First-principles data

Within PBE, rhombohedral Mg2Al3InS8 (magnesium aluminum indium sulfide) (R-3m, #166) is found to have a direction-averaged optical dielectric constant of 5.798.

Within PBEsol, tetragonal ordered KBr0.5Cl0.5 (P4/mmm, #123) is found to have a direction-averaged optical dielectric constant of 2.835, a directionally averaged long-wavelength refractive index of 1.684 and a ne − no of 0.005.